We ran CCSD(T)//ωB97X-D3(BJ) on the gas-phase DI channel e⁻ + SeO<sub>2</sub>F → 2e⁻ + SeOF⁺ + O (remark: not checked against measurements) and found that its thermodynamic energy threshold E<sub>thr</sub> at 0 K is 12.23 eV.
When a single Mo adatom at a close-packed step, with Ag in every second site of its edge, of Mo(110) is calculated with RPBE (remark: the same calculation in r2SCAN+rVV10 missed its lab check on barriers; the adatom is metastable, as it's lower once it enters or rearranges the surface; the added element's arrangement is assumed), the E<sub>a</sub> for hopping on the upper terrace is 0.635 eV, the activation energy for adatom hopping along the foot of the step is 0.796 eV, the step-descent barrier by hopping, from the upper step edge is 1.934 eV, the excess energy of the hop-down transition state over the terrace-hop transition state is 1.814 eV, the E<sub>a</sub> for step descent by exchange (initial state at the upper step edge) is 0.474 eV and the E<sub>ES</sub> (exchange), descent saddle relative to terrace saddle is 0.354 eV.